Computed values

PBE+D3(BJ) run on InGa3S4 (No. 156), Cd at the In position, 1/4 substitution (remark: doubtful) finished: net spin magnetization integrated over the cell = 0.187 μ_B, largest local spin magnetic moment μ_spin = 0.013 μ_B
r2SCAN run on Sn2S3Se (P2/m), Bi substituting for Se, 1 in 4 (remark: doubtful) finished: net spin magnetization integrated over the cell = 0.452 μ_B, largest local spin magnetic moment μ_spin = 0.153 μ_B
PBE0 run on MgIn2TiN4 (No. 187), Cd at the In position, 1/8 substitution (remark: doubtful) finished: net spin magnetization integrated over the cell = 1 μ_B
HSE06 run on Ba2SrO3 (No. 164), neutral interstitial Cu, 24 atoms per supercell (remark: doubtful) finished: net spin magnetization integrated over the cell = 0.000 μ_B, largest local spin magnetic moment μ_spin = 0.000 μ_B
PBEsol run on silica (No. 5), P at the O position (site 3 of 5), 1/16 substitution finished: net spin magnetization integrated over the cell = 1 μ_B, largest local spin magnetic moment μ_spin = 0.368 μ_B
LDA run on gallium arsenide, neutral interstitial H, 32 atoms per supercell (remark: doubtful) finished: net spin magnetization integrated over the cell = 0.001 μ_B, largest local spin magnetic moment μ_spin = 0.000 μ_B
PBE run on magnesium telluride (No. 139), Sb at the Mg position, doped with 12.5% antimony and biaxially strained by +1.5% in the (001) plane (remark: doubtful) finished: net spin magnetization integrated over the cell = 0.102 μ_B, largest local spin magnetic moment μ_spin = 0.023 μ_B
mBJ run on magnesium oxide, Bi at the Mg position, 1/16 substitution (remark: doubtful) finished: net spin magnetization integrated over the cell = 1 μ_B
AM05 run on perovskite potassium magnesium fluoride, neutral F vacancy defect, 40 atoms per supercell (remark: doubtful: a missing or small moment may come from starting with too little spin, or none) finished: net spin magnetization integrated over the cell = 0.000 μ_B, largest local spin magnetic moment μ_spin = 0.000 μ_B
PBEsol run on InTiF4 (No. 215), neutral Ti-on-In antisite defect, 24 atoms per supercell finished: net spin magnetization integrated over the cell = 7 μ_B
LDA run on ZrSiC2 (No. 160), In at the Si position, 1/7 substitution (remark: doubtful) finished: net spin magnetization integrated over the cell = 0.146 μ_B, largest local spin magnetic moment μ_spin = 0.012 μ_B
PW91 run on GaP (R-3m), neutral Ga-on-P antisite, under +0.75% of biaxial strain in the (0001) plane, 28-atom cell finished: net spin magnetization integrated over the cell = 0.002 μ_B, largest local spin magnetic moment μ_spin = 0.000 μ_B
PBE run on dicesium trisulfide (No. 36), As at the S position (7-fold site), 5.56% As-doped finished: net spin magnetization integrated over the cell = 1 μ_B, largest local spin magnetic moment μ_spin = 0.698 μ_B
PBE run on HT-LCO, Pb at the Li position, doped with 12.5% lead and biaxially strained by +2% in the (0001) plane finished: net spin magnetization integrated over the cell = 1 μ_B, largest local spin magnetic moment μ_spin = 0.149 μ_B
PBE+D3(BJ) run on 2H-MoSSe (No. 186), Br at the S position, 1/8 substitution (remark: doubtful) finished: net spin magnetization integrated over the cell = 0.107 μ_B, largest local spin magnetic moment μ_spin = 0.029 μ_B
PBE+D3(BJ) run on Mo2SSe2Te (P3m1), I substituting for S, 1 in 4 (remark: doubtful) finished: net spin magnetization integrated over the cell = 0.213 μ_B, largest local spin magnetic moment μ_spin = 0.051 μ_B